Computed values

Q: What does r²SCAN+rVV10 give for HfTeSe (space group C2/m, monoclinic)?
A: The elastic constant (C11) is 35.6 GPa, the elastic constant (C12) is 14.1 GPa, the elastic constant (C13) is 17.5 GPa, the elastic constant (C22) is 101 GPa, the elastic constant (C23) is 15.6 GPa and the elastic constant (C33) is 82.1 GPa.

Task: estimate the r2SCAN meta-GGA result for Cu<sub>7</sub>Ag (space group P4/mmm, tetragonal).
Answer: elastic constant (C11) 229 GPa, elastic constant (C12) 89.6 GPa, elastic constant (C13) 139 GPa, elastic constant (C33) 181 GPa, elastic constant (C44) 83.7 GPa and elastic constant (C66) 30.5 GPa

Q: What does r2SCAN meta-GGA give for huntite-type YGa<sub>3</sub>(BO<sub>3</sub>)<sub>4</sub>?
A: The elastic constant (C11) is 369 GPa, the elastic constant (C12) is 213 GPa, the elastic constant (C13) is 109 GPa, the elastic constant (C33) is 248 GPa, the elastic constant (C44) is 56.9 GPa and the elastic constant (C14) is 20.5 GPa.

Task: estimate the r²SCAN+rVV10 result for In<sub>3</sub>SeF<sub>7</sub> (space group P3m1, trigonal).
Answer: elastic constant (C11) 75.8 GPa, elastic constant (C12) 26.0 GPa, elastic constant (C13) 2.8 GPa, elastic constant (C33) 12.1 GPa, elastic constant (C44) 1.0 GPa and elastic constant (C14) -0.4 GPa

Q: What does r2SCAN meta-GGA give for BaCr<sub>4</sub>S<sub>7</sub> (space group P2<sub>1</sub>/c, monoclinic)?
A: The elastic constant (C46) is -2.4 GPa.

Task: estimate the r2SCAN meta-GGA result for Pr<sub>5</sub>Ni<sub>19</sub> (space group R-3m, rhombohedral).
Answer: elastic constant (C11) 214 GPa, elastic constant (C12) 115 GPa, elastic constant (C13) 92.7 GPa, elastic constant (C33) 235 GPa, elastic constant (C44) 59.2 GPa and elastic constant (C14) 4.7 GPa

Task: estimate the r²SCAN+rVV10 result for RbAcSnS<sub>4</sub> (space group P2<sub>1</sub>/m, monoclinic) (remark: elastically unstable).
Answer: elastic constant (C11) 60.8 GPa, elastic constant (C12) 13.4 GPa, elastic constant (C13) 12.8 GPa, elastic constant (C22) 54.6 GPa, elastic constant (C23) 6.7 GPa and elastic constant (C33) 35.4 GPa

Q: What does r2SCAN meta-GGA give for NaP7 (space group I41/acd)?
A: The elastic constant (C11) is 28.6 GPa, the elastic constant (C12) is 9.8 GPa, the elastic constant (C13) is 12.9 GPa, the elastic constant (C33) is 40.4 GPa, the elastic constant (C44) is 15.1 GPa and the elastic constant (C66) is 5.7 GPa.

Task: estimate the r2SCAN meta-GGA result for SrMg2AgAu4 (space group R-3m).
Answer: elastic constant (C11) 103 GPa, elastic constant (C12) 59.3 GPa, elastic constant (C13) 42.4 GPa, elastic constant (C33) 79.3 GPa, elastic constant (C44) 22.0 GPa and elastic constant (C14) -14.4 GPa

Task: estimate the r2SCAN meta-GGA result for Mg3Pd4Sb (space group R-3m).
Answer: elastic constant (C11) 179 GPa, elastic constant (C12) 79.3 GPa, elastic constant (C13) 73.1 GPa, elastic constant (C33) 197 GPa, elastic constant (C44) 33.7 GPa and elastic constant (C14) -20.6 GPa

Q: What does r2SCAN meta-GGA give for Li4TaO4 (space group I4/m)?
A: The elastic constant (C11) is 129 GPa, the elastic constant (C12) is 69.0 GPa, the elastic constant (C13) is 53.0 GPa, the elastic constant (C33) is 136 GPa, the elastic constant (C44) is 35.5 GPa and the elastic constant (C66) is 90.5 GPa.

Q: What does r2SCAN meta-GGA give for Ti<sub>3</sub>VCo<sub>4</sub> (space group P4/mmm, tetragonal)?
A: The elastic constant (C11) is 288 GPa, the elastic constant (C12) is 110 GPa, the elastic constant (C13) is 117 GPa, the elastic constant (C33) is 286 GPa, the elastic constant (C44) is 94.6 GPa and the elastic constant (C66) is 96.0 GPa.

Q: What does r2SCAN meta-GGA give for Ba<sub>2</sub>(O<sub>2</sub>)F<sub>6</sub> (space group P-1, triclinic)?
A: The elastic constant (C24) is -14.5 GPa, the elastic constant (C25) is -1.4 GPa, the elastic constant (C26) is 1.9 GPa, the elastic constant (C34) is -11.5 GPa, the elastic constant (C35) is -0.2 GPa and the elastic constant (C36) is -0.3 GPa.

Task: estimate the r2SCAN meta-GGA result for MgRh2B (space group Pmma) (remark: elastically unstable).
Answer: elastic constant (C11) 306 GPa, elastic constant (C12) 78.6 GPa, elastic constant (C13) 94.8 GPa, elastic constant (C22) 373 GPa, elastic constant (C23) 94.3 GPa and elastic constant (C33) 259 GPa

Task: estimate the r2SCAN meta-GGA result for normal spinel Li<sub>2</sub>ZnCl<sub>4</sub>.
Answer: elastic constant (C11) 51.1 GPa, elastic constant (C12) 28.6 GPa and elastic constant (C44) 23.6 GPa

Task: estimate the r2SCAN meta-GGA result for MnFe2AlC (space group C2/m).
Answer: elastic constant (C44) 74.1 GPa, elastic constant (C55) 78.0 GPa, elastic constant (C66) 116 GPa, elastic constant (C15) 5.7 GPa, elastic constant (C25) 3.8 GPa and elastic constant (C35) 8.7 GPa